{"formula": "RhCl on Cl-precovered Rh(111) (6.0 Cl/nm²)", "case": "1.01 nm² surface supercell", "xc": "optB88-vdW//rev-vdW-DF2", "remark": "the same calculation in rev-vdW-DF2 missed its lab check on clean surfaces; an adsorbed state may be short-lived", "formation energy referenced to solid Rh and gas-phase HCl and H2 [eV]": 0.87, "adsorption energy difference from the bare surface (positive if weaker) [eV]": 0.74}
{"formula": "a-Al2O3 with an OH site density of 7.2 sites/nm²", "case": "reaction C3H7O* + H2 → iPrOH + H* at a full inhibitor layer of isopropanol (bound by iPrOH + OH* → C3H7O* + H2O; 3.6 per nm²), at a gas pressure of 10 Pa, in a 1.11 nm² simulation cell", "xc": "transition-state theory on r²SCAN+rVV10", "remark": "this method missed its lab check on layers' densities and losses; one patch of a glass that a learned potential made; the slab has a lower form", "Arrhenius activation energy at 250 °C, relative to the adsorbed state [eV]": 1.62, "log10 A (s⁻¹), reaction from the adsorbed state, 250 °C": 11.7, "log k (base 10, k in s⁻¹) for the surface reaction from the adsorbed state at 250 °C": -3.9, "log10 of the reverse rate constant in s⁻¹ at 250 °C": 13.0, "Arrhenius activation energy of the gaseous product's desorption step, 250 °C [eV]": 0.87, "base-10 logarithm of the Arrhenius A factor for release of the gaseous product from the surface, in s⁻¹, at 250 °C": 18.1}